1. amorphous In-Ga-Zn oxide (In:Ga:Zn = 1:2:1), O atom (bonded to 1 In and 2 Ga; 1.65 Å from the defect) at interstitial H (charge +1; as a hydroxyl; nearest metals In at 2.5 Å, Ga at 2.5 Å, In at 2.6 Å, Ga at 3.0 Å and Ga at 3.0 Å): HSE06 on r²SCAN geometries (remark: such values missed their lab check; a learned potential made the glass; includes a lasting rearrangement of the glass) nuclear quadrupole coupling constant C_Q of ¹⁷O -2.91 MHz